- interstitial-type O defect near the boundary of non-crystalline ZrO2 on non-crystalline Al2O3, z = 0.9 Å into a-Al2O3 (z = 0 at interface 1), bonding neighbors: q = +2, 2 Al + 1 Zr, and q = -2, 3 Al: TASK (remark: one site in one model; a metastable level in HSE06; the defect moves or rebonds away from this site; not converged with the cell's size; the same calculation in HSE06 missed its lab check) trap energy ET − EV for the +2/+1 transition, with respect to the a-ZrO2 valence band 0.72 eV, trap energy ET − EV for the +1/0 transition, with respect to the a-ZrO2 valence band 0.32 eV